Simulation summary

Q: What does LAK give for pyrite-type PdF2?
A: The density of states within about 0.4 eV of the Fermi level is 0.748 states/eV per atom.

Task: estimate the rev-vdW-DF2 result for orthorhombic lutetium selenide LuSe2 (Pmmn) (ε_[100] = +3%, uniaxial) (remark: doubtful: the cells may differ in a second way, such as a distortion that only some of them made, so their differences needn't come from the stated change).
Answer: density of states within about 0.4 eV of the Fermi level 0.070 states/eV per atom

Task: estimate the r2SCAN+rVV10 result for monoclinic niobium tungsten sulfide NbWS5 (P21/m) (lattice parameters set to NbWSe5 values).
Answer: density of states within about 0.4 eV of the Fermi level 0.160 states/eV per atom

Task: estimate the PBEsol result for tetragonal Sc3HfAg4 intermetallic (I4/mmm) (I4/mmm ordered phase, 50% dissimilar pairs).
Answer: density of states within about 0.4 eV of the Fermi level 1.072 states/eV per atom, shear modulus (Hill average) 32.08 GPa, Young's modulus (Hill average) 86.96 GPa, highest zone-centre vibration of the computed cell 221.3 cm⁻¹, energy relative to the P4/mmm order 5.892 meV/atom and Poisson's ratio (Hill average) 0.355